Computed values

## CaMg2ZnN (space group #123)
DFT (PBEsol) results
E_f: -0.38 eV per atom